Simulation summary

According to DD-r2SCAN, Se$_{\mathrm{Si}}$-Cl$_{\mathrm{i}}$ in c-silicon (net spin moment: 0 μB for charge +1, 1 μB for charge 0) (remark: it has rearranged away from the named sites; such values missed their lab check) has an emission FWHM at 0 K for electron capture in charge state +1 of 0.05 eV and an emission FWHM at 0 K for hole capture in charge state 0 of 0.06 eV.
According to transition-state theory with Eckart tunneling on PW6B95-D3(BJ)//ωB97X-D3(BJ), the gas-phase ligand-exchange reaction BCl$_2$CH$_2$CH$_3$ + Zn(C$_2$H$_5$)$_2$ → BCl(CH$_2$CH$_3$)$_2$ + Zn(C$_2$H$_5$)Cl (remark: not checked against measurements) has a common logarithm of the high-pressure limiting rate coefficient in cm³ molecule⁻¹ s⁻¹ at 100 °C of -17.2, a common logarithm of the high-pressure limiting rate coefficient in cm³ molecule⁻¹ s⁻¹ at 200 °C of -16.9, a common logarithm of the high-pressure limiting rate coefficient in cm³ molecule⁻¹ s⁻¹ at 300 °C of -16.7 and a common logarithm of the high-pressure limiting rate coefficient in cm³ molecule⁻¹ s⁻¹ at 400 °C of -16.5.
At the r2SCAN+rVV10 on rescaled rev-vdW-DF2 geometries level, interstitial F in the subsurface of Si-terminated tetragonal MoSi$_2$(112) (8 F adatoms per cell (9.7 nm⁻²), the most weakly bound one moved to its preferred site between 2.15 and 4.3 Å deep while the rest remain adsorbed) (remark: the same calculation in rev-vdW-DF2 missed its lab check on pure metals; a whole plane shifted sideways, so it may depend on the slab's size) shows a relative energy (on-surface fluorine taken as zero) of 6.38 eV.
At the rev-vdW-DF2 level, an ordered monolayer of the thiol C6HF5S (R-SH → RS* + H*, R = pentafluorophenyl, H* on a surface anion) on bare rutile TiO2(110) (2.61 molecules per nm², 1 per cell) (remark: not checked against measurements; sensitive to the slab's thickness) shows a reaction energy per molecule relative to the uncoated surface and gas-phase molecules (negative = favorable) of -1.07 eV and an energy change per unit area on reaction of the gas with the uncoated surface (negative if energy is released) of -2.8 eV/nm².
According to rev-vdW-DF2, the reaction RhCl(CO)2* → RhCl(CO)* + CO* on Si-terminated MnP-type RhSi(011) (axes b < a < c) precovered with 12.6 Si per nm² (1.58 nm² cell) (remark: this method missed its lab check on clean surfaces' barriers; the surface itself rearranges; an adsorbed state may be short-lived; it may split as it lands; the search may have missed a lower arrangement of the layer; only an estimate, as no saddle converged) has a transition-state energy relative to the adsorbed reactant of 1.10 eV.
According to r2SCAN+rVV10, the reaction O-H* + In(acac)3 → O-In(acac)2* + Hacac (first ligand exchange) on hydroxylated (010) surface of β-Ga$_2$O$_3$ with terminal and bridging OH densities of 5.8 and 5.8 nm⁻², respectively (1.37 nm² surface cell) (remark: this method missed its lab check on barriers; the saddle may be that of another motion) has an energetic span δE, max(E$_j$ − E$_i$) with state j after state i, desorption included of 1.40 eV.
According to rev-vdW-DF2//r2SCAN+rVV10, the ligand transfer F* + HCOOH → HCOO* + HF, which hands HCOO to a top Si atom (originally bonded to 3 O and 1 F) on α-cristobalite SiO$_2$(101) slab with a surface concentration of 4.9 F atoms per nm² (1.63 nm² surface cell) (remark: not checked against measurements) has an E$_{ads}$ before reaction (negative = bound) of -0.35 eV, a ΔE$_{rxn}$ (separated reactants → separated products) of 0.55 eV, a ΔE from separated reactants to adsorbed products, prior to desorption of 0.13 eV and an E$_{des}$ of the gaseous product of 0.41 eV.
According to hybrid DFT (HSE06), H$_{\mathrm{i}}$ in zinc-blende aluminum arsenide (net spin moment: 1 μB for charge 0, 0 μB for charge -1) (remark: one charge is never the lowest (negative U); from an extrapolated curve; such values missed their lab check) has a relaxation energy in charge state 0, from the equilibrium geometry of charge state -1 of 0.61 eV and a S (q = 0, from the q = -1 geometry) of 29.